First-principles data

| Formula | System | Functional | Mean interatomic distance of the O-Ru bonds to the surface [Å] | Mean Bader charge of the largest adsorbed fragment of a molecule [e] | Supercell dipole moment change from the uninhibited surface, positive when the positive end points to the vacuum [e Å] |
|---|---|---|---|---|---|
| bare Ru(0001) | inhibitor layer of isopropanol (bound by iPrOH → C3H7O* + ½ H2), 1.57 nm² cell, 0.6 molecules per nm² | r2SCAN+rVV10 | 2.15 | -0.49 | 0.44 |